Simulation summary

SCAN run on LiAsF6 (space group R-3), Sn substituting for As, 1 in 4 finished: net spin magnetization integrated over the cell = 1 μB, maximum local spin moment = 0.129 μB